Simulation summary

| crystal | symmetry | case | method | result | observed |
|---|---|---|---|---|---|
| Sr3Al2N4 | Pnna | - | HSE | theoretical E_g 3.05 eV | - |
| NaInS2 | R-3m | - | strained cells' levels (r2SCAN, without spin-orbit coupling) | deformation potential constant E_1 for electrons 1.5 eV | - |
| Mg2ZnSe2S | Cmc21 | - | r2SCAN+rVV10 | shear elastic modulus 21 GPa; Young's modulus 56 GPa | - |
| Zn2TeS | I-42d | - | HSE | theoretical smallest valence-to-conduction band separation at the same k-point 2.51 eV; theoretical fundamental gap including spin–orbit effects 2.37 eV | ZnS0.5Te0.5 (alloy): band gap = 2.36 eV |
| ZnCsBr3 | C2/m | - | r2SCAN+rVV10 | density 4.23 g/cc; energy above the convex hull of competing phases 0 meV atom⁻¹; E_coh 2.85 eV/atom | - |
| L12 Ni3Ge | Pm-3m | - | r2SCAN+rVV10 | magnetic moment 0.00 Bohr magnetons per atom | - |
| CuPd4 | I4/m | - | r2SCAN, from the Fermi surface | mean plasma energy ħω_p 4.50 eV | - |
| ZnMg2Te3 | Cmc21 | - | r2SCAN+rVV10 | E_form -0.85 eV/atom | - |
| Cr2Hf2C3 | C2/m | (31-1) face | r²SCAN | electron work function 3.87 eV | - |
| Cd2MgSe2S | Cmc21 | - | r²SCAN | static ε_r 8.5 | - |
| open-framework elemental silicon (Si24) | Cmcm | - | r²SCAN | largest principal value of the r2SCAN BTE lattice thermal conductivity tensor at 300 K 92.00 W/m·K | - |
| Ga2FeMn | P4/mmm | (221) face | r2SCAN+rVV10 | E_surf 1.78 J m-2 | - |